Calculated properties

- the gas-phase ligand exchange TiI4 + AlH3 → TiHI3 + AlH2I: ωB97M-V//ωB97X-D3(BJ) (remark: not checked against measurements) 298 K reaction enthalpy 5.2 kJ mol⁻¹, molar Gibbs energy change on reaction at 100 °C and a pressure of 1 bar -10.5 kJ mol⁻¹, molar Gibbs energy change on reaction at 200 °C and a pressure of 1 bar -15.4 kJ mol⁻¹, molar Gibbs energy change on reaction at 300 °C and a pressure of 1 bar -20.6 kJ mol⁻¹, molar Gibbs energy change on reaction at 400 °C and a pressure of 1 bar -25.8 kJ mol⁻¹
- gas-phase reaction Zn(C2H5)F → ZnHF + C2H4: ωB97M-V//PBE0-D3(BJ) (remark: not checked against measurements) ΔH_298K of reaction 103.5 kJ mol⁻¹